Computed values

| Formula | Space group | Case | observed | Functional | Calculated direct band gap [eV] |
|---|---|---|---|---|---|
| trigonal ordered In0.25Ga0.75Se0.625S0.375 | P3m1 | +1.6% [11-20] uniaxial strain, lateral dimensions fixed | - | HSE06@PBE | 1.321 |
| GeO2 | Pa-3 | - | GeO2 (rutile, P42/mnm): optical gap = 5.35 eV (direct-allowed transition) | HSE06@PBE | 2.142 |